Calculated properties

[r2SCAN-D4/SMD//B3LYP-D4] Sn-O bond-breaking step in the wet etch of Sn(OH)3-OSi(OH)3 (cluster model of Sn silicate) by aqueous HF with H3O⁺, 3 additional explicit water molecules, 1 M preassociated etchant, incoming ligand binds to the metal first (remark: this method missed its lab check; includes the metal's uptake of water; the metal may hold too few waters; forms with a further bridge, which can be much lower, were left out): Gibbs energy of the reactant complex relative to the separated reactants (25 °C) = -61.7 kJ/mol, Gibbs energy of the first transition state relative to the separated reactants (Sn-F forms, 25 °C) = -23.0 kJ/mol, Gibbs energy of the first intermediate relative to the separated reactants (with the bond whole and a new group other than water on the metal, 25 °C) = -95.9 kJ/mol, Gibbs energy of the second intermediate relative to the separated reactants (with the bond whole and a new group other than water on the metal, 25 °C) = -67.2 kJ/mol, Gibbs energy of the third transition state relative to the separated reactants (Sn-O breaks, 25 °C) = -29.7 kJ/mol, Gibbs energy of the product complex relative to the separated reactants (25 °C) = -70.6 kJ/mol
[r2SCAN] amorphous InGaZnO4 of low density (4.75 g/cm³), O atom (neighbours Ga at 1.81 Å (which has 4 O), Zn at 2.03 Å (4 O), In at 2.12 Å (4 O); 3.02 Å from the defect) at an O vacancy holding one H (charge +1; as H on metal; the missing O was bonded to 1 In and 2 Ga; nearest metals In at 2.0 Å, Ga at 2.7 Å, Ga at 2.9 Å, Zn at 3.2 Å and Zn at 3.3 Å) (remark: not checked against measurements; a learned potential made the glass; includes a lasting rearrangement of the glass; without the cell's charged background, about 0.2 eV higher per unit of positive charge; with the core hole its sign may differ): initial-state O 1s binding-energy shift (relative to its element's mean in the defect-free film) = -0.23 eV, initial-state O 1s binding-energy shift (relative to the same atom without the defect) = -0.22 eV
[r2SCAN] Ru [P63/mmc, hexagonal], glide on (0001) with slip vector 1/3[2-1-10]: slip vector length = 2.704 Å
[r2SCAN] amorphous In-Ga-Zn oxide (In:Ga:Zn = 1:1:4), Zn atom (bonded to 4 O; 3.98 Å from the defect) at interstitial H (charge -1; as H on metal; nearest metals Zn at 1.7 Å, Zn at 1.8 Å, Zn at 2.4 Å, Zn at 2.6 Å and Zn at 2.6 Å) (remark: such values missed their lab check; a learned potential made the glass; usually not the lowest form at this charge): quadrupole coupling C_Q of ⁶⁷Zn = -19.2 MHz, field-gradient asymmetry η = 0.76
[r2SCAN+rVV10] amorphous SiO2 surface bearing 4.1 OH groups per nm², reaction [C2H3O2]* + Ru(dmbd)(CO)3 → [C2H3O2]Ru(dmbd)(CO)2* + CO (Ru(dmbd)(CO)3 = tricarbonyl(2,3-dimethylbutadiene)ruthenium) at a full inhibitor layer of acetic acid (bound by AcOH + OH* → C2H3O2* + H2O; 3.4 per nm²), lateral cell area: 1.45 nm² (remark: an unconfirmed saddle; one patch of a glass that a learned potential made; the slab has a lower form): reacting Ru-O distance at the transition state = 2.67 Å, reacting Ru-C distance at the transition state = 2.57 Å
[r2SCAN+rVV10] Mo (110), bare, reaction MoO2Cl2 → MoO2Cl* + Cl* at a full inhibitor layer of benzenethiol (bound by PhSH → C6H5* + S* + ½ H2; 2.0 per nm²), lateral cell area: 1.54 nm² (remark: not checked against measurements; other bonds change too): reaction energy (from the separated reactants to the adsorbed products) = -3.59 eV
[transition-state theory on rev-vdW-DF2//r2SCAN+rVV10] clean silicon (001) 2×1 surface under an equibiaxial in-plane strain of +1.5%, reaction C (adatom) + Si (top layer) → C (top layer) + Si (adatom) (an adatom's exchange into the top layer), 2.44 nm² slab cell (remark: not checked against measurements; a bare dimer is flat rather than buckled in some state; on this stretched face a flat dimer may be lower): log10 of the rate constant of crossing the barrier in s⁻¹ (from the start of the path, 400 °C) = 7.0, log10 of the rate constant of crossing the barrier in s⁻¹ (from the start of the path, 600 °C) = 8.4, log10 of the rate constant of crossing the barrier in s⁻¹ (from the start of the path, 800 °C) = 9.3, log10 of the rate constant of crossing the barrier in s⁻¹ (from the start of the path, 1000 °C) = 9.9
[HSE06 ΔSCF on r2SCAN geometries] In-Ga-Zn oxide (amorphous, 2:3:1 metal atomic ratio), O atom (of a hydroxyl; neighbours Ga at 2.01 Å (which has 5 O), Zn at 2.05 Å (5 O), Ga at 2.14 Å (5 O); H at 1.000 Å; 1.0 Å from the defect) at interstitial H (charge -1; as a hydroxyl; nearest metals Zn at 2.5 Å, Ga at 2.5 Å, Ga at 2.6 Å, Ga at 2.8 Å and Ga at 3.2 Å) (remark: a learned potential made the glass; metals trap two of the electrons, and in HSE06 such forms are almost never as stable as charge +1; without the cell's charged background, about 0.2 eV higher per unit of positive charge): core-level O 1s binding-energy shift (relative to its element's mean in the defect-free film) = 1.26 eV
[r2SCAN-D4/SMD//B3LYP-D4 with no outer waters] aqueous half-reaction [MoF(OH)4(H2O)]⁻ + H⁺ + e⁻ ⇌ [MoF(OH)3(H2O)2]⁻ (remark: the same calculation in ωB97M-V/SMD missed its lab check; the method's mean absolute error on like measurements is 0.26 V): standard reduction potential vs SHE = -0.89 V
[r2SCAN+rVV10] hydroxylated monoclinic HfO2(-111) surface (2.3 terminal OH/nm², 2.3 bridging OH/nm²), surface O atom (bonded to Hf, and to Si of the adsorbate; accepting an H bond from O; level with the adsorbate-free surface's top heavy atom) beside the adsorbed product of the step O-H* + Si2Cl6 → O-Si(SiCl3)Cl2* + HCl (SiCl3 = trichlorosilyl), 0.76 nm⁻² coverage (remark: the product may have lower forms): bond length O-Hf = 2.05 Å, bond length O-Si (to the adsorbate) = 1.64 Å, hydrogen-bond length from H to its acceptor (accepted from O) = 1.93 Å
[HSE06-D3(BJ)//r2SCAN+rVV10] SnF4(001), reaction Sn* + 4 F* + 2 Al(CH3)3(g) → Sn vacancy + SnF2(CH3)2(g) + 2 AlF(CH3)2(g) at a top Sn atom (originally bonded to 6 F), 1.65 nm² cell (remark: r2SCAN+rVV10 missed its lab check on which materials etch): overall reaction energy per atom removed = 0.74 eV
[r2SCAN] TaN [Fm-3m, cubic], tensile axis ∥ [100], all other σij = 0 (remark: not checked against measurements; in r2SCAN the structure is unstable, or nearly so, even before it's strained; earlier instabilities weren't tested): engineering tensile strain at the peak stress = 11.6 %
[r2SCAN+rVV10] clean RuAl(110) surface, surface Ru atom (bonded to 6 Al and 4 Ru, and to 2 C and Co of the adsorbate; 0.3 Å above the adsorbate-free surface's top heavy atom; one of 2 alike) beside intact adsorbed CoCp2, 1.00 nm⁻² coverage (remark: partly dissociated, with a bond stretched by over 18%; at best metastable, as a reacted form is lower): shortest bond length Ru-Al = 2.56 Å, longest bond length Ru-Al = 2.83 Å, shortest bond length Ru-Ru = 2.93 Å, longest bond length Ru-Ru = 3.18 Å, shortest bond length Ru-C (to the adsorbate) = 2.16 Å, longest bond length Ru-C (to the adsorbate) = 2.34 Å
[r2SCAN-D4//ωB97X-D3(BJ)] the gas-phase dissociation Zr(O)H → ZrO + H (remark: not checked against measurements; a ground state's spin is unsure): bond dissociation energy at 0 K = 2.81 eV
[transition-state theory on rev-vdW-DF2//r2SCAN+rVV10] Si0.75Ge0.25 (001) 2x1, clean, fully strained to Si, in-plane strain −1.0%, reaction SiH2Cl2(g) → SiHCl2* + H* (dissociative adsorption) at the two atoms of one dimer (bare Ge and bare Ge), 2.36 nm² slab cell (remark: r2SCAN+rVV10 missed its lab check on barriers; one random arrangement of the alloy): log10 of the rate constant of crossing the barrier in s⁻¹ (from the adsorbed state, 800 °C) = 9.0, log10 of the rate constant of crossing the barrier in s⁻¹ (from the adsorbed state, 1000 °C) = 9.5
[rev-vdW-DF2] α-In2Se3 homobilayer in the AcBbA BcCaB configuration with both tetrahedrally coordinated sides at the interface, biaxial strain ε = -4%, site order: bottom to top, uppercase = anion (remark: not checked against measurements; a layer's own planes slip at some shifts, so it may keep its form only by symmetry): electrostatic potential step (vacuum above minus below) = -16.7 mV, interlayer shear mode of rigid layers = 10.8 cm-1, interlayer breathing mode of rigid layers = 20.7 cm-1, mean electrostatic potential at the upper layer's atoms minus the lower's = -17.2 mV
[r2SCAN + T-matrix and Boltzmann transport] diamond cubic Si, Ag_{Si}, defect charge +1, concentration 1e20 cm⁻³, carrier-phonon scattering not included (remark: this method missed its lab check on dopants that give free carriers; rough, as its electronic state depends on the k-points; sensitive to a small gap between the defect's levels): mean phonon-defect scattering rate from the mass change alone (1 THz) = 0.25 ns⁻¹, mean phonon-defect scattering rate from the mass change alone (1.5 THz) = 1.6 ns⁻¹, mean phonon-defect scattering rate from the mass change alone (2 THz) = 8.4 ns⁻¹, mean phonon-defect scattering rate from the mass change alone (3 THz) = 240 ns⁻¹, mean phonon-defect scattering rate from the mass change alone (4 THz) = 93 ns⁻¹, mean phonon-defect scattering rate from the mass change alone (6 THz) = 57 ns⁻¹
[HSE06-D3(BJ)//r2SCAN+rVV10] Ge(001) surface with a 2×1 surface unit cell and Br termination, reaction H(g) + Br* → HBr(g) (abstraction by a radical) at a surface Ge atom, 2.56 nm² slab cell (remark: not checked against measurements): adsorption energy before reaction (negative if bound) = -0.03 eV, reaction energy (from the separated reactants to the separated products) = -0.62 eV, reaction energy (from the separated reactants to the adsorbed products, before desorption) = -1.01 eV, desorption energy of the gaseous product = 0.38 eV
[harmonic transition-state theory on RPBE//rev-vdW-DF2] CH3CH* dissociation to CH2CH* + H* at the (111) surface of copper: log10 of the forward rate constant in s⁻¹ (200 °C) = 3.2, log10 of the forward rate constant in s⁻¹ (300 °C) = 4.9, log10 of the forward rate constant in s⁻¹ (400 °C) = 6.0, log10 of the backward rate constant in s⁻¹ (300 °C, per site at unit coverages) = 6.7
[one-shot HSE06 on r2SCAN+rVV10 orbitals and geometries] freestanding rutile-type TiO2 (P42/mnm) nanosheet with (110) faces and a thickness of 4 cation layers, both in-plane lattice parameters strained by -2%, bare faces (remark: not checked against measurements; one-shot gaps come out too wide in this compound; the k-mesh can miss a band edge): electron affinity (from the bulk band edge, mean of both faces) = 4.55 eV
[HSE06] O vacancy decorated with NH near the interface of amorphous Al2O3 on amorphous InGaZnO4, within non-crystalline InGaZnO4, 0.2 Å from interface no. 1 (remark: one site in one model; the passivant doesn't stay bonded at the defect): net spin moment (charge state +3) = 1 μB, largest Hirshfeld spin of one atom, on N (charge state +3) = 0.63 μB
[ωB97M-V/SMD//B3LYP-D4] third intermediate in the aqueous cleavage of the Zr-O bond of Zr(OH)3-OZr(OH)3 (a cluster model of ZrO2) by two HF, 3 further explicit waters, etchant at 1 mol/L, its parts already together, a path on which the metal first binds the new group; at this point: with the bond whole and a new group other than water on the metal: Zr-O Wiberg bond order (bond to the leaving group) = 0.19, intrinsic atomic orbital charge on the central Zr = 1.80 e, intrinsic atomic orbital charge on the leaving O = -0.69 e
[r2SCAN ΔSCF on r2SCAN+rVV10 geometries] bare, unpassivated NiSi(010) (space group No. 62, Pnma setting, b shortest), Cl atom (in CH3Cl2Si; bonded to Si, and to Ni of the surface) of reacted SiMeCl3 (split into CH3Cl2Si (on Ni and Si) and Cl (on Si)), 0.89 nm⁻² coverage (remark: not checked against measurements; the thin slab distorts; the surface is metastable, as it has a lower form; other products may be lower): core-level Cl 2p3/2 binding-energy shift (relative to Cl bonded to Si in gaseous SiMeCl3, after adding the adsorbate-free surface's work function) = -2.03 eV, initial-state part of the Cl 2p3/2 shift (relative to Cl bonded to Si in gaseous SiMeCl3, after adding the adsorbate-free surface's work function) = 0.47 eV, final-state (screening) part of the Cl 2p3/2 shift (relative to Cl bonded to Si in gaseous SiMeCl3, after adding the adsorbate-free surface's work function) = -2.50 eV
[DD-r2SCAN] α-Al2O3, Zn_{Al}, most stable configuration of each charge state (remark: not checked against measurements): lowest principal value of the elastic dipole (positive if it expands the crystal) (charge -1, Fermi level at the valence band top) = 2.9 eV, middle principal value of the elastic dipole (positive if it expands the crystal) (charge -1, Fermi level at the valence band top) = 13.4 eV, highest principal value of the elastic dipole (positive if it expands the crystal) (charge -1, Fermi level at the valence band top) = 13.4 eV
[rev-vdW-DF2 on r2SCAN+rVV10 geometries] Na2Si2O5 in non-crystalline form, reaction Si-O + H2O → Si-OH + H-O of one molecule with one Si-O bond, single reaction site chosen for low E_product, 1.67 Å bond, first shell of attacked Si: 4 O, of leaving O: 2 Si and 1 Na, θ at O = 92° and 150° relative to the bond (remark: barely checked against measurements; a learned potential made the glass; other bonds change too; probably about 0.2 eV too low, to judge by coupled cluster on molecules; the search is unsure in glasses with a metal; includes the molecule's move from another atom, where it may react more easily): activation barrier (from the molecule's lowest state beside the bond) = 0.68 eV
[DD-PBE0 on HSE06 geometries] B4 ZnO, Au_{Zn}, charge +2, spin 1/2, about Cs symmetry, nucleus: O with 3 Zn at 1.95 to 2.06 Å and 1 Au at 2.01 Å, 3.48 Å from the atom with the most spin, mean of 2 alike: isotropic ¹⁷O hyperfine coupling a = -3.81 MHz, axial ¹⁷O hyperfine coupling b (A∥ = a + 2b) = -9.42 MHz, quadrupole coupling eQVzz/h of ¹⁷O = -6.45 MHz, net spin on the atom (in its Voronoi cell) = 0.048 electrons
[ωB97X-D3(BJ)] gaseous ZrCl3(SMe)⁺, doublet, cation of: trichloro(methanethiolato)zirconium: zero-point energy = 1.142 eV
[r2SCAN + Boltzmann transport with a constant mean free path] NiB [Cmcm, orthorhombic], r2SCAN-relaxed structure, a < c < b (remark: this method missed its lab check): ordinary weak-field Hall coefficient at 295 K (negative if electron-like) (field along a) = 0.815 ×10⁻¹⁰ m³/C, ordinary weak-field Hall coefficient at 295 K (negative if electron-like) (field along b) = 3.02 ×10⁻¹⁰ m³/C, ordinary weak-field Hall coefficient at 295 K (negative if electron-like) (field along c) = 0.751 ×10⁻¹⁰ m³/C, ordinary weak-field Hall coefficient at 295 K (negative if electron-like) (averaged over directions) = 1.53 ×10⁻¹⁰ m³/C
[r2SCAN+rVV10//rev-vdW-DF2] Rh(111) slab with a PF3 adsorbate layer, simulation cell of 1.01 nm² in the surface plane (remark: the slab's lower magnetic state isn't used): mean adsorption energy per adsorbate (negative if bound) (1.0 per nm²) = -2.27 eV, mean adsorption energy per adsorbate (negative if bound) (2.0 per nm²) = -2.29 eV, mean adsorption energy per adsorbate (negative if bound) (3.0 per nm²) = -2.31 eV, mean adsorption energy per adsorbate (negative if bound) (4.0 per nm²) = -2.33 eV, mean adsorption energy per adsorbate (negative if bound) (5.0 per nm²) = -2.18 eV, mean adsorption energy per adsorbate (negative if bound) (6.0 per nm²) = -2.00 eV
[LAK on r2SCAN geometries] In-Ga-Zn oxide (amorphous, 1:1:2 metal atomic ratio), O atom (bonded to 2 Ga and 1 Zn; 3.37 Å from the defect) at interstitial H (charge -1; as a hydroxyl; nearest metals Zn at 2.5 Å, In at 2.6 Å, Zn at 2.6 Å, Zn at 2.9 Å and Zn at 3.0 Å) (remark: such values missed their lab check; a learned potential made the glass; it may ionize in a larger cell; metals trap two of the electrons, and in HSE06 such forms are almost never as stable as charge +1; includes a lasting rearrangement of the glass): quadrupole coupling C_Q of ¹⁷O = 4.60 MHz
[transition-state theory on HSE06-D3(BJ)//r2SCAN+rVV10] amorphous Si3N4 with 4.3 NH2 and 4.3 NH per nm², reaction C5H9O2* + H2O → tBuCOOH + OH* at a full inhibitor layer of pivalic acid (bound by tBuCOOH + NH2* → C5H9O2* + NH3; 3.4 per nm²), 1.16 nm² cell, gas at 10 Pa (remark: r2SCAN+rVV10 missed its lab check on layers' densities and losses; its edge-sharing tetrahedra may be unusually reactive; one patch of a glass that a learned potential made; the slab has a lower form): Arrhenius activation energy of desorption of the gaseous product (250 °C) = 0.82 eV, log10 of the rate constant of desorption of the gaseous product in s⁻¹ (250 °C) = 9.7
[PBE0-D3(BJ)//ωB97X-D3(BJ)] gas-phase dissociative electron attachment e⁻ + MoCp2Cl2 → MoCp2Cl⁻ + Cl (remark: not checked against measurements): thermochemical threshold energy at 0 K = 1.84 eV